Simulation summary

Compound	Symmetry	System	Method	Remark	Result
Fe4Co	P-3m1	Ni substituting for Fe (site 3 of 4), 4.17% Ni	HSE06	doubtful: the cell isn't fully relaxed	near-Fermi-level density of states (DOS, window half-width ≈ 0.4 eV) 0.823 states/eV per atom
AsSb3Te3	#12	neutral tellurium monovacancy (V_Te) (site 1 of 3), 42-atom host supercell	optPBE-vdW	-	near-Fermi-level density of states (DOS, window half-width ≈ 0.4 eV) 0.238 states/eV per atom
La2MgNi3Sb4	#115	neutral lanthanum monovacancy (V_La), 30-atom host supercell	PBEsol	-	near-Fermi-level density of states (DOS, window half-width ≈ 0.4 eV) 0.426 states/eV per atom
Mg4SrZn	#51	neutral strontium monovacancy (V_Sr), 48-atom host supercell	PBEsol	-	near-Fermi-level density of states (DOS, window half-width ≈ 0.4 eV) 0.495 states/eV per atom
Ag4CaMg2	#139	-	MS-B86bl	-	near-Fermi-level density of states (DOS, window half-width ≈ 0.4 eV) 0.356 states/eV per atom
La2PdPt3Sn2	#156	neutral palladium monovacancy (V_Pd), 32-atom host supercell	rSCAN	-	near-Fermi-level density of states (DOS, window half-width ≈ 0.4 eV) 0.584 states/eV per atom
RhSi2Ti2	#127	gallium dopant on a silicon site (Ga_Si), 1 out of 12	PBEsol	-	near-Fermi-level density of states (DOS, window half-width ≈ 0.4 eV) 0.587 states/eV per atom
O6Pb2RuTa	#148	thallium dopant on a lead site (Tl_Pb), 1 out of 6	PBEsol	-	near-Fermi-level density of states (DOS, window half-width ≈ 0.4 eV) 0.340 states/eV per atom; spin polarization around the Fermi energy -48.72 %; net μ_spin per cell 3.991 Bohr magnetons; maximum site-projected spin moment 0.846 Bohr magnetons
Ru4Al3B2	P4/mmm	neutral B vacancy, 36-atom cell	rev-vdW-DF2	-	near-Fermi-level density of states (DOS, window half-width ≈ 0.4 eV) 0.413 states/eV per atom
CaCo4P2	P42/mnm	neutral P vacancy, 28-atom cell	PBEsol	-	near-Fermi-level density of states (DOS, window half-width ≈ 0.4 eV) 1.089 states/eV per atom; spin polarization around the Fermi energy -4.75 %; net μ_spin per cell 1.95 Bohr magnetons; maximum site-projected spin moment 0.299 Bohr magnetons
rock salt hafnium carbide	#225	strontium dopant on a hafnium site (Sr_Hf), 1 out of 16	PBEsol	-	near-Fermi-level density of states (DOS, window half-width ≈ 0.4 eV) 0.222 states/eV per atom
Al4Co3Pt	#123	germanium dopant on an aluminum site (Ge_Al), 1 out of 16	HSE06	-	near-Fermi-level density of states (DOS, window half-width ≈ 0.4 eV) 0.230 states/eV per atom
Pt4PdCu7	P-3m1	Mn substituting for Cu (site 1 of 4), 14.3% Mn	LDA	-	near-Fermi-level density of states (DOS, window half-width ≈ 0.4 eV) 0.606 states/eV per atom; spin polarization around the Fermi energy 9.62 %; net μ_spin per cell 2.405 Bohr magnetons; maximum site-projected spin moment 2.029 Bohr magnetons
AlCo2U2	#127	iron dopant on a cobalt site (Fe_Co), 1 out of 12	PBEsol	-	near-Fermi-level density of states (DOS, window half-width ≈ 0.4 eV) 1.931 states/eV per atom
AuCu3	P63/mmc	neutral Cu vacancy, 24-atom cell	r2SCAN-L	-	near-Fermi-level density of states (DOS, window half-width ≈ 0.4 eV) 0.309 states/eV per atom
AuBaSn	#44	neutral gold monovacancy (V_Au), 24-atom host supercell	r2SCAN	-	near-Fermi-level density of states (DOS, window half-width ≈ 0.4 eV) 0.282 states/eV per atom
AsHf2P	#194	-	rVV10	-	near-Fermi-level density of states (DOS, window half-width ≈ 0.4 eV) 0.256 states/eV per atom
Co2Ni3Pt	#166	-	r2SCAN	-	near-Fermi-level density of states (DOS, window half-width ≈ 0.4 eV) 0.988 states/eV per atom; spin polarization around the Fermi energy -70.78 %; maximum site-projected spin moment 2.061 Bohr magnetons
Al4Ca	#139	-	BEEF-vdW	-	near-Fermi-level density of states (DOS, window half-width ≈ 0.4 eV) 0.344 states/eV per atom
CrMn2Pt	#123	-	LDA	doubtful	near-Fermi-level density of states (DOS, window half-width ≈ 0.4 eV) 1.052 states/eV per atom; spin polarization around the Fermi energy -18.32 %; maximum site-projected spin moment 1.544 Bohr magnetons
Zr2Se	Cmcm	-	GFN1-xTB (tight binding)	-	near-Fermi-level density of states (DOS, window half-width ≈ 0.4 eV) 2.950 states/eV per atom
CaNbPd6	#123	-	LDA	doubtful	near-Fermi-level density of states (DOS, window half-width ≈ 0.4 eV) 0.503 states/eV per atom
Co3CuNi2S8	#160	neutral copper-on-nickel antisite defect (Cu_Ni) (6-fold site), 28-atom host supercell	r2SCAN+rVV10	-	near-Fermi-level density of states (DOS, window half-width ≈ 0.4 eV) 0.496 states/eV per atom
AuCuLu2	#26	-	rMS-RPBEl	-	near-Fermi-level density of states (DOS, window half-width ≈ 0.4 eV) 0.679 states/eV per atom